Relaxed structures from a DFT study of C at the coincidence interface of Ru(0001) with β-Si3N4(0001)

They can include metastable forms and reference structures, such as a clean host or a free molecule. Learned potentials proposed many of the starting structures, and made any amorphous part.

A slab (CN96Ru150Si72), relaxed in r2SCAN with the first 67 atoms held:
319
Lattice="13.5215 0 0 -6.7608 11.71 0 0 0 35.77" pbc="T T F"
N 11.282 1.07 15.294
N 2.063 1.39 15.295
N 6.953 1.432 15.294
N 4.525 4.998 15.295
N 0.169 5.326 15.295
N 8.827 5.316 15.28
N -2.257 8.893 15.28
N 2.044 9.211 15.294
N 6.948 9.215 15.28
Si 5.221 1.648 15.429
Si -1.186 2.462 15.429
Si 9.543 3.704 15.356
Si -1.563 5.524 15.421
Si 5.563 6.399 15.421
Si 2.723 7.604 15.429
Si 5.194 9.401 15.356
Si -1.219 10.318 15.356
Si -4.003 11.5 15.421
N 4.496 0.027 15.486
N -2.228 3.9 15.486
N 4.488 7.787 15.486
N 9.013 0.001 16.692
Si 10.805 0.17 16.692
Si 7.971 1.469 16.692
N 8.974 2.833 16.679
N 2.252 3.904 16.69
Si 8.375 6.158 16.708
N -4.508 7.808 16.66
Si -2.761 8.08 16.708
Si 7.904 9.185 16.708
Si 1.502 10.075 16.692
N -0.181 10.261 16.679
N 4.724 10.329 16.679
Si 1.597 2.174 16.758
N -0.166 2.264 16.848
N 4.882 2.631 16.848
Si 4.079 4.202 16.758
Si 1.082 5.337 16.758
N 2.041 6.818 16.848
N -2.109 6.414 16.856
N 6.606 6.427 16.856
N -4.501 10.583 16.856
Ru -3.128 5.488 18.645
Ru 6.313 7.772 18.645
Ru -3.189 10.163 18.645
Ru 2.24 0.791 18.666
Ru -0.457 0.888 18.69
Ru 6.22 3.066 18.69
Ru 9.002 3.11 18.708
Ru 4.955 5.45 18.666
Ru 7.588 5.405 18.734
Ru -0.438 5.472 18.666
Ru -1.716 7.775 18.734
Ru 0.995 7.76 18.69
Ru -0.434 10.147 18.708
Ru -5.877 10.243 18.734
Ru 4.95 10.166 18.708
Ru 4.944 0.763 18.763
Ru 3.578 3.05 18.85
Ru -1.814 3.144 18.763
Ru 0.849 3.183 18.85
Ru 2.329 5.48 18.85
Ru -4.508 7.808 18.815
Ru 3.627 7.806 18.763
Ru 7.614 0.785 18.866
Ru 10.392 0.82 18.866
Ru 2.272 10.108 18.866
C 5.411 5.55 6.271
N -2.246 3.951 6.493
N 4.431 8.007 6.471
Si 5.197 9.805 6.451
N -2.265 11.686 6.497
N 11.153 1.172 6.739
N 2.068 1.431 6.696
N 6.956 1.44 6.709
N 4.699 4.72 6.694
N 0.234 5.332 6.69
N 8.805 5.331 6.72
N -2.257 8.852 6.685
N 1.9 9.222 6.701
N 6.782 8.848 6.828
Si 2.798 0.023 6.927
Si 12.071 2.459 6.943
Si 9.582 3.947 6.949
Si -1.349 5.38 6.933
Si 5.933 7.374 6.935
Si 2.821 7.928 6.936
Si -1.431 10.2 6.935
Si 5.379 1.407 6.96
Si 1.518 2.285 8.04
N 2.258 3.909 8.034
Si 1.231 5.371 8.042
N 8.987 0.015 8.094
Si 10.741 0.227 8.079
Si 7.969 1.432 8.062
N -0.235 2.528 8.148
Si 8.361 6.171 8.107
N 2.358 6.748 8.121
N -4.467 7.786 8.079
Si -2.73 7.991 8.051
Si 7.96 9.138 8.086
Si 1.517 10.113 8.053
N 4.766 10.374 8.124
N -4.542 10.631 8.101
N 4.681 2.402 8.175
N 9.045 2.863 8.158
Si 3.964 3.987 8.169
N -2.039 6.352 8.152
N 6.612 6.488 8.245
N -0.262 10.354 8.159
N -2.241 3.914 9.546
N 4.549 4.903 9.541
N 4.522 7.831 9.519
Si 5.248 9.48 9.526
N -2.293 11.698 9.542
N 11.266 1.051 9.594
N 1.964 1.429 9.557
N 6.99 1.474 9.581
Si -1.222 2.459 9.627
Si 9.509 3.721 9.625
N 8.773 5.319 9.6
N 0.264 5.391 9.56
Si -1.498 5.531 9.62
Si 5.549 6.387 9.607
Si 2.755 7.645 9.603
N -2.23 8.809 9.566
N 1.979 9.233 9.563
N 7.01 9.278 9.565
Si -1.235 10.258 9.617
Si -4.072 11.529 9.601
Si 5.241 1.591 9.651
Si 10.773 0.187 11.01
Si 7.976 1.423 11.015
Si 1.531 2.293 11.009
N -0.224 2.477 11.048
N 9.012 2.861 11.038
N 2.263 3.905 10.993
Si 4.014 4.089 11.021
Si 1.228 5.343 11.006
Si 8.288 6.193 11.018
N -2.013 6.38 11.042
N 2.273 6.77 11.032
N 9.008 7.804 11.004
Si -2.758 7.987 11.003
Si 7.969 9.232 11.006
Si 1.537 10.096 11.003
N -0.233 10.283 11.026
N 4.747 10.287 11.004
N -4.524 10.676 11.036
N 2.252 11.709 11.021
N 4.732 2.472 11.053
N 6.522 6.355 11.051
N 2.01 1.424 12.449
N 0.232 5.36 12.447
N -2.243 8.84 12.438
N 2.002 9.222 12.446
N 6.983 9.254 12.44
Si 5.221 9.425 12.447
N 4.501 0.003 12.488
N 11.292 1.031 12.455
N 6.981 1.457 12.455
Si 5.223 1.617 12.511
Si -1.212 2.473 12.503
Si 9.513 3.719 12.475
N -2.249 3.908 12.491
N 4.523 4.937 12.453
N 8.77 5.325 12.451
Si -1.53 5.521 12.495
Si 5.545 6.383 12.499
Si 2.75 7.621 12.495
N 4.506 7.806 12.486
Si -1.218 10.283 12.47
Si -4.016 11.527 12.491
N 9.014 -0.001 13.913
Si 10.779 0.179 13.885
Si 7.977 1.434 13.888
Si 1.538 2.286 13.895
N -0.217 2.466 13.94
N 4.733 2.486 13.942
N 9.02 2.865 13.895
N 2.252 3.905 13.91
Si 4.008 4.096 13.899
Si 1.209 5.335 13.895
Si 8.295 6.197 13.88
N -2.027 6.382 13.934
N 6.537 6.376 13.939
N 2.244 6.765 13.936
N -4.509 7.809 13.892
Si -2.754 7.993 13.876
Si 7.973 9.235 13.875
Si 1.529 10.092 13.883
N -0.233 10.283 13.892
N 4.732 10.27 13.886
N -4.513 10.669 13.932
Ru 0.914 1.538 20.808
Ru 3.59 1.502 20.829
Ru 6.286 1.565 20.815
Ru 11.733 1.576 20.816
Ru -0.495 3.942 20.829
Ru 4.967 3.925 20.808
Ru 7.648 3.887 20.795
Ru 10.34 3.92 20.768
Ru 0.873 6.242 20.807
Ru 9.008 6.202 20.791
Ru 3.66 6.261 20.829
Ru -3.118 8.603 20.791
Ru -0.434 8.584 20.795
Ru 2.259 8.562 20.817
Ru 4.985 8.6 20.769
Ru 7.627 8.61 20.79
Ru -1.807 10.896 20.767
Ru 6.304 10.945 20.793
Ru 8.99 1.58 20.888
Ru 2.252 3.902 20.853
Ru -1.828 6.235 20.871
Ru 6.312 6.271 20.871
Ru -4.49 10.912 20.871
Ru 0.894 10.898 20.888
Ru 3.634 10.936 20.889
Ru 2.248 0.774 22.945
Ru 0.883 3.118 22.949
Ru 3.617 3.111 22.948
Ru -0.456 5.472 22.944
Ru 2.256 5.483 22.948
Ru 4.963 5.465 22.944
Ru 7.664 5.461 22.94
Ru 10.348 5.46 22.947
Ru -1.802 7.811 22.941
Ru 6.311 7.824 22.947
Ru -3.144 10.14 22.947
Ru 7.655 10.149 22.94
Ru 4.962 0.764 22.965
Ru 7.645 0.777 22.958
Ru 10.368 0.796 22.958
Ru 13.065 0.784 22.954
Ru 6.306 3.118 22.953
Ru 9.012 3.144 22.954
Ru 11.701 3.128 22.964
Ru 0.906 7.809 22.953
Ru 3.615 7.819 22.965
Ru 9.012 7.807 22.959
Ru -0.471 10.138 22.955
Ru 2.264 10.14 22.958
Ru 4.976 10.14 22.955
Ru 0.903 1.562 25.111
Ru 3.601 1.56 25.109
Ru 6.305 1.563 25.115
Ru 9.011 1.561 25.114
Ru 11.721 1.56 25.116
Ru -0.451 3.904 25.109
Ru 2.252 3.902 25.088
Ru 4.953 3.903 25.111
Ru 7.658 3.904 25.107
Ru 10.361 3.906 25.112
Ru -1.808 6.244 25.115
Ru 0.898 6.24 25.112
Ru 3.605 6.241 25.11
Ru 6.31 6.246 25.114
Ru 9.01 6.243 25.103
Ru -3.155 8.584 25.102
Ru -0.453 8.583 25.107
Ru 2.25 8.58 25.114
Ru 4.96 8.587 25.113
Ru 7.661 8.588 25.102
Ru -4.508 10.924 25.116
Ru -1.806 10.922 25.113
Ru 0.901 10.925 25.115
Ru 3.604 10.928 25.116
Ru 6.311 10.928 25.109
Ru -0.45 0.778 27.248
Ru 2.252 0.778 27.237
Ru 7.66 0.777 27.24
Ru 10.364 0.777 27.241
Ru 0.899 3.12 27.241
Ru 3.603 3.119 27.241
Ru 6.306 3.121 27.248
Ru 9.011 3.121 27.241
Ru -0.453 5.461 27.237
Ru 2.252 5.462 27.24
Ru 4.956 5.462 27.236
Ru 7.661 5.463 27.24
Ru 10.362 5.464 27.242
Ru -1.807 7.804 27.24
Ru 0.898 7.801 27.249
Ru 6.311 7.805 27.242
Ru -3.158 10.142 27.242
Ru -0.453 10.143 27.241
Ru 2.252 10.145 27.242
Ru 4.957 10.147 27.241
Ru 7.661 10.143 27.24
Ru 4.955 0.776 27.25
Ru 11.716 3.121 27.251
Ru 3.606 7.803 27.251
Ru 9.012 7.803 27.253
Ru 0.899 1.562 29.289
Ru 3.604 1.556 29.288
Ru 6.309 1.56 29.288
Ru 9.012 1.557 29.288
Ru 11.718 1.556 29.288
Ru -0.454 3.899 29.288
Ru 2.253 3.9 29.281
Ru 4.953 3.897 29.288
Ru 7.661 3.9 29.287
Ru 10.363 3.902 29.288
Ru -1.804 6.241 29.294
Ru 0.903 6.24 29.288
Ru 3.604 6.242 29.288
Ru 6.307 6.241 29.293
Ru 9.012 6.242 29.29
Ru -3.157 8.584 29.29
Ru -0.455 8.584 29.288
Ru 2.25 8.581 29.288
Ru 4.959 8.585 29.289
Ru 7.66 8.583 29.29
Ru -4.51 10.928 29.294
Ru -1.806 10.923 29.288
Ru 0.9 10.926 29.288
Ru 3.603 10.927 29.289
Ru 6.309 10.924 29.287
